DFT results

1. Ge3Al5 (Cmmm): HSE06 (remark: doubtful: it relaxed to a cell whose proportions differ from the given one's by over 8%) density of states within about 0.2 eV of the Fermi level 0.329 states/eV per atom
2. MgBiSbF12 (P1): rVV10 (remark: doubtful: two programs disagree under rVV10) hole mass (harmonic mean over directions) 6.564 m_e
3. NaInS2 (P-3m1): vdW-DF-C09 lowest optical phonon at the zone centre (negative if imaginary) 118.5 cm⁻¹
4. SrAuAg (P-6m2): PBEsol elastic constant C13 32.23 GPa, elastic constant C33 47.87 GPa, elastic constant C44 21.30 GPa, Drude plasma energy (mean over directions) 5.038 eV, Drude plasma energy (in the basal plane) 5.503 eV, Drude plasma energy (along c) 3.945 eV